[MACE-MPA-0 (machine-learned potential)] YCo2Ga2 (space group P4/nmm, No. 129), (100) face, t_film = 8.1 Å: surface energy = 1.30 J m-2
[r²SCAN+SOC] V2WSi2 (space group P4/mbm, No. 127), (100) face, t_film = 19.3 Å (remark: doubtful: it includes the strain energy of another functional's geometry): surface energy = 2.51 J m-2